- single Cu atom on Se-deficient freestanding monolayer 1T-HfSe2, one Se atom removed from the top surface, deposited from above, final relaxed position, 47 atoms in the periodic sheet: r2SCAN+rVV10 (remark: the spin state depends on the k-mesh) E_HOMO vs. vacuum level on the side with the atom -4.95 eV, LUMO energy relative to the vacuum level on the atom's side -4.83 eV
- one Pt atom on free-standing monolayer 1T-HfSe2 with two Se vacancies, one in each face and as close as they can be, where it lands, in a periodic sheet of 46 atoms: HSE06+rVV10 on r2SCAN+rVV10 geometries E_HOMO vs. vacuum level on the side with the atom -4.92 eV, LUMO energy relative to the vacuum level on the atom's side -4.63 eV
- Co adatom on a free-standing h-BN monolayer with a 21.8° 5-7 grain boundary with B-B bonds, deposited from above, final relaxed position, 96 atoms in the periodic sheet: r2SCAN+rVV10 (remark: the cell has a second, opposite boundary) E_HOMO vs. vacuum level on the side with the atom -4.02 eV, LUMO energy relative to the vacuum level on the atom's side -2.64 eV
- one Ga adatom on free-standing monolayer h-BN with a four-atom hole (one N and its three neighbours) whose 6 rim atoms are replaced by O, initial adsorption site, periodic layer of 68 atoms per supercell: HSE06+rVV10 on r2SCAN+rVV10 geometries E_HOMO vs. vacuum level on the side with the atom -2.73 eV, LUMO energy relative to the vacuum level on the atom's side -1.54 eV